DFT results

When Sn7GeAs8Se8 [P2] is calculated with HSE06+D3(BJ), the computed band-gap energy is 1.96 eV.
We ran HSE06+D3 on antimony sulfide iodide [P3m1] and found that its computed band-gap energy is 2.11 eV. In experiments on SbSI (paraelectric, Pnma), the optical gap is 1.95 eV (300 K, optical absorption edge).
When RbCdBiF6 [P312] is calculated with HSE, the computed band-gap energy is 5.97 eV.
When Hf4InSnN2 [P-6m2] is calculated with HSEsol, the computed band-gap energy is 0.00 eV.